Within r2SCAN+rVV10, Pm-3m NiAl(110) on Amm2 BaTiO3(010) is found to have a minimum atom–atom distance between film and substrate of 1.81 Å and an interface dipole of 1.25 eV.

Within r2SCAN+rVV10, the monoclinic Ta$_2$Se$_3$ (10$\bar{1}$)/orthorhombic Cd$_2$GeAs$_4$ (001) interface is found to have a minimum atom–atom distance between film and substrate of 2.94 Å and an interface dipole of -0.07 eV.

the face-centered cubic Ac (110)/monoclinic PaCl$_5$ (110) interface was studied in r2SCAN+rVV10, where its minimum atom–atom distance between film and substrate equals 2.90 Å and its interface dipole equals -2.79 eV.

Within r2SCAN+rVV10, the cubic NiAl (110)/tetragonal BiOF (001) interface is found to have a minimum atom–atom distance between film and substrate of 1.90 Å and an interface dipole of 1.32 eV.

Within r2SCAN+rVV10, the orthorhombic HfTe$_5$ (010)/cubic Mg$_2$Si (111) interface is found to have a minimum atom–atom distance between film and substrate of 2.93 Å and an interface dipole of 0.95 eV.

P4/mmm MnGa(001) on Fm-3m CaF2(111) was studied in r2SCAN+rVV10, where its minimum atom–atom distance between film and substrate equals 2.18 Å.

the inverse perovskite Ti$_3$AlN (100)/TaN (11$\bar{2}$0) (P$\bar{6}$2m) interface was studied in r2SCAN+rVV10, where its minimum atom–atom distance between film and substrate equals 2.08 Å.

Within r2SCAN+rVV10, I4/mmm VNi3(001) on F-43m BN(110) is found to have a minimum atom–atom distance between film and substrate of 1.90 Å and an interface dipole of -0.32 eV.